Calculated properties

3C-SiC (F-43m), Be on C's site, neutral, 2 unpaired electrons, 1e20 defects/cm³
functional: r²SCAN + T-matrix and Boltzmann transport
remark: this method missed its lab check; leaves out scattering by the defect's spin or reorientation
mean phonon-defect scattering rate from the force-constant change alone (2 THz): 1.6 ns⁻¹
mean phonon-defect scattering rate from the force-constant change alone (3 THz): 14 ns⁻¹
mean phonon-defect scattering rate from the force-constant change alone (4 THz): 120 ns⁻¹
mean phonon-defect scattering rate from the force-constant change alone (6 THz): 240 ns⁻¹
mean phonon-defect scattering rate from the force-constant change alone (8 THz): 200 ns⁻¹
mean phonon-defect scattering rate from the force-constant change alone (12 THz): 120 ns⁻¹

wurtzite ZnO (P63mc), substitutional Sb impurity at the Zn site (Sb_Zn), q = +3, defect density 1×10²⁰ cm⁻³, without phonon-carrier scattering
functional: r²SCAN + T-matrix and Boltzmann transport
remark: this method missed its lab check on dopants that give free carriers; the defect's scattering is probably a little low; the change in the bonds probably reaches beyond the atoms calculated; the longest shear waves are probably too slow
mean phonon-defect scattering rate from the force-constant change alone (0.5 THz): 0.53 ns⁻¹
mean phonon-defect scattering rate from the force-constant change alone (1 THz): 6.6 ns⁻¹

wurtzite AlN (P63mc), Zr on Al's site, charge +1, no free-carrier scattering, 1e20 defects/cm³
functional: r²SCAN + T-matrix and Boltzmann transport
remark: this method missed its lab check on dopants that give free carriers; the defect's scattering is probably a little low
mean phonon-defect scattering rate from the force-constant change alone (2 THz): 0.46 ns⁻¹
mean phonon-defect scattering rate from the force-constant change alone (3 THz): 2.6 ns⁻¹
mean phonon-defect scattering rate from the force-constant change alone (4 THz): 10 ns⁻¹
mean phonon-defect scattering rate from the force-constant change alone (6 THz): 91 ns⁻¹
mean phonon-defect scattering rate from the force-constant change alone (8 THz): 65 ns⁻¹
mean phonon-defect scattering rate from the force-constant change alone (12 THz): 26 ns⁻¹

β-Ga2O3 (C2/m), As on Ga's site, octahedral Ga site, charge +2, no free-carrier scattering, 1e20 defects/cm³
functional: PBEsol (partly with r²SCAN force constants) + T-matrix and Boltzmann transport
remark: the same calculation in r2SCAN missed its lab check on dopants that give free carriers; the defect's scattering is probably a little low
mean phonon-defect scattering rate from the force-constant change alone (1.5 THz): 0.82 ns⁻¹
mean phonon-defect scattering rate from the force-constant change alone (2 THz): 4.9 ns⁻¹
mean phonon-defect scattering rate from the force-constant change alone (3 THz): 18 ns⁻¹
mean phonon-defect scattering rate from the force-constant change alone (4 THz): 45 ns⁻¹
mean phonon-defect scattering rate from the force-constant change alone (6 THz): 63 ns⁻¹